Calculated properties

Q: What does DFT-r2SCAN give for IrCuZn₂ (Cmmm)?
A: The DOS at EF is 0.24 per eV per atom.

Q: What does DFT-r2SCAN give for TaIr₂Pd (P4/mmm)?
A: The DOS at EF is 0.67 per eV per atom.